Calculations on a T-phase (P42/nmc) ZrO2 (100) film with 8 layers of metal ions and vacuum on both sides (indexed on a 3.6 × 3.6 × 5.2 Å cell, bare) with r²SCAN+rVV10 (remark: not checked against measurements; the film left that phase as it relaxed, and what it became depends on the search) yield a mean cation–O bond length for 3-coordinate O at the surface of 2.15 angstrom and a mean Bader charge of 3-coordinate oxygen at the surface of -1.32 e.
Calculations on a free-standing (001) film of 6 cation layers cut from polar orthorhombic (Pca21) Hf0.5Zr0.5O2 (polar axis c, Hf and Zr in alternate planes, with 4 H2O taken up on each face per 26 Å² cell, faces named by its polarization as cut) with r²SCAN+rVV10 (remark: not checked against measurements; the film left that phase as it relaxed, and what it became depends on the search) yield an average metal–oxygen bond distance for O bonded to 3 cations at the positively poled surface of 2.08 angstrom, a mean QTAIM charge of O with 3 nearest-neighbour cations at the polarisation's positive face of -1.30 e, an average M–OH distance for OH bridging 2 metal centers on the P+ side of 2.18 angstrom, an average Bader charge qB of OH bridging 2 cations on the positively polarised face of -0.69 e and a mean Bader charge of H2O bound to no cations (at the polarization's positive face) of -0.01 e.
With r²SCAN+rVV10, we obtain for a freestanding (110)-oriented monoclinic HfO2 (P21/c) thin film with a thickness of 8 cation layers (with 2 × (O replaced by 2 F) on each face per 38 Å² cell) (remark: not checked against measurements) a mean cation–O bond length for 3-coordinate O at the surface of 2.07 angstrom and a mean Bader charge of 3-coordinate oxygen at the surface of -1.29 e.